DFT results

(10-11)-oriented CaMg<sub>6</sub>Zn<sub>6</sub> surface [P6/mmm, No. 191], 4.2 Å film; r2SCAN+D3(BJ)-ATM; calculated bandgap energy 0.0 eV
Ti<sub>5</sub>In<sub>2</sub>Sn [I4/mmm, No. 139], neutral In on the Ti site (next to 4 Sn and 8 Ti), 40-atom cell; DFT-PBEsol; electronic density of states near the Fermi level (within about 0.4 eV) 0.998 states/eV per atom